Calculated properties

LaTlSe₂ (space group P6₃/mmc, #194) by GGA-PBEsol → elastic Debye temperature 177.3 K
Ti₄FeS₄ (space group I4/m, #87) by PET-OMat-S (machine-learned potential) → elastic Debye temperature 500.5 K